Calculated properties

At the rev-vdW-DF2//r2SCAN+rVV10 level, the reaction O-SiH(NMe2)2* + H2O → O-Si(NMe2)2(OH)* + H2 (co-reactant's ligand exchange; following O-H* + SiH(NMe2)3 → O-SiH(NMe2)2* + HNMe2; the grafted Si is bonded to one O of the surface) on α-cristobalite SiO2(101) with 4.9 single silanols per nm² (1.63 nm² cell) (remark: r2SCAN+rVV10 missed its lab check on barriers; a higher saddle may lie on the way) shows an activation barrier (from the adsorbed state) of 1.63 eV, a transition-state energy (relative to the separated reactants) of 0.99 eV and a reverse barrier (from the adsorbed products) of 1.52 eV.